At the PBEsol on r²SCAN geometries level, Ge on Si's site at the antiphase boundary on (110) in SiC (F-43m) (after sliding sideways from the ideal structure, charge 0) (remark: not checked against measurements; the reference site may not be converged) shows an E_seg at the site nearest the fault plane, negative for binding of -0.328 eV.